Q: What does RPBE on rescaled r2SCAN geometries give for cleavage through a sheet of Re on Cu sites in the (111) plane of Cu (Fm-3m) (4.52 Re per nm² or 1 per 4 primitive cells of the plane, neutral cell, cut between atomic planes 2.06 Å apart) (remark: not checked against measurements; may be of another magnetic state)?
A: The change in unrelaxed cleavage energy per Re atom with respect to the pristine crystal is 0.60 eV, the ideal cleavage strength (rigid separation, estimated at the opening where the r2SCAN stress peaks) is 21.0 GPa and the estimated change in peak cohesive stress (σ_max − σ_max,pure)/σ_max,pure at the r2SCAN peak-traction opening is 21.2 %.

Q: What does RPBE on rescaled PBEsol geometries give for cleavage along a (0001) plane doped with Re at Co sites in cobalt (P6_3/mmc, no. 194) (4.78 Re per nm² or 1 per 4 primitive cells of the plane, neutral cell, cut between atomic planes 1.98 Å apart) (remark: not checked against measurements)?
A: The change in unrelaxed cleavage energy per Re atom with respect to the pristine crystal is 0.33 eV, the maximum traction under rigid separation (estimated at the PBEsol peak-traction opening) is 30.9 GPa and the relative change in maximum cleavage stress compared with the pristine crystal, estimated at the PBEsol peak-stress separation is 6.9 %.

Q: What does r2SCAN+rVV10 on r2SCAN geometries give for cleavage along a (111) plane doped with Re at Al sites in aluminum (Fm-3m, no. 225) (3.63 Re per nm² or 1 per 4 primitive cells of the plane, neutral cell, cut between atomic planes 2.30 Å apart) (remark: not checked against measurements)?
A: The change in unrelaxed cleavage energy per Re atom with respect to the pristine crystal is 0.95 eV, the ideal cleavage strength (rigid separation, estimated at the opening where the r2SCAN stress peaks) is 18.2 GPa and the estimated change in peak cohesive stress (σ_max − σ_max,pure)/σ_max,pure at the r2SCAN peak-traction opening is 30.1 %.